DFT results

According to HSE06-D3(BJ)//r²SCAN+rVV10, the reaction YCl3(CO)* + 3 H* (on O) → Y vacancy holding 3 H + YCl3(CO)(g) at a top Y atom (originally bonded to 5 O) on bare bixbyite Y2O3(111) (1.94 nm² cell) (remark: not checked against measurements; a state may be metastable) has an E_des(etch product) of 7.01 eV.
At the RPBE//r²SCAN+rVV10 level, the reaction Mg(CF3COO)2* → Mg vacancy + Mg(CF3COO)2(g) at a top Mg atom (originally bonded to 5 F) on (110) surface of MgF2 (1.58 nm² supercell) (remark: not checked against measurements; a state may be metastable) shows an E_des(etch product) of 2.99 eV.